Simulation summary

- Cd2SeTe (space group P-4m2, No. 115): PET-MAD-S 1.6+D3(BJ) (machine-learned potential) ΘD (elastic) 163.4 K
- InGaAlAs3 (space group P3m1, No. 156): r²SCAN ΘD (elastic) 319.0 K
- MnZnO2 (space group Cm, No. 8): PET-OMat-S (machine-learned potential) (remark: doubtful) ΘD (elastic) 370.7 K
- Ga2PAs (space group P3m1, No. 156): LDA ΘD (elastic) 383.8 K
- Pd3Cu (space group I4/mmm, No. 139): PBEsol ΘD (elastic) 310.9 K
- half-Heusler HfNiPb: PBEsol ΘD (elastic) 295.8 K
- AuAlSe2 (space group P6_3/mmc, No. 194): PBE ΘD (elastic) 212.1 K
- YAlN2 (space group C2/m, No. 12): PBEsol ΘD (elastic) 515.7 K
- Ga2AlBAs4 (space group Cm, No. 8): MACE-MPA-0 (machine-learned potential) ΘD (elastic) 329.9 K
- InScN2 (space group R3m, No. 160): PBEsol ΘD (elastic) 402.5 K
- MgCdZnSe3 (space group P3m1, No. 156): PBEsol ΘD (elastic) 220.4 K
- CoNiSn2 (space group P-3m1, No. 164): PBE ΘD (elastic) 312.0 K
- InGaSbAs (space group Pmm2): PBE ΘD (elastic) 236.3 K
- SnGe2Si3N8 (space group Pm): PET-OMAD-S (machine-learned potential) ΘD (elastic) 590.0 K
- cubic perovskite YAlO3 (space group Pm-3m, No. 221): SevenNet-0+D3(BJ) (machine-learned potential) ΘD (elastic) 707.1 K
- α-Fe: PBE ΘD (elastic) 482.4 K; vs measured: Debye temperature 470 K (α)
- ScGaAlN3 (space group P3m1, No. 156): LDA ΘD (elastic) 832.3 K
- In2Ga2SbAs3 (space group Pm): PET-OMat-S (machine-learned potential) ΘD (elastic) 248.7 K
- Mg3ZnO4 (space group P4/mmm, No. 123): rigid-ion Morse (force field) ΘD (elastic) 753.9 K
- TaMoC2 (space group P4/mmm, No. 123): r²SCAN ΘD (elastic) 633.2 K
- In2GaSb2P (space group Cm, No. 8): PET-MAD-S 1.6 (machine-learned potential) ΘD (elastic) 241.5 K
- LuTaO4 (space group Cmmm, No. 65): PBE ΘD (elastic) 445.5 K
- ZrWN (space group P3m1, No. 156): PBE ΘD (elastic) 440.7 K
- SnGeO4 (space group Cmmm): PBE ΘD (elastic) 585.6 K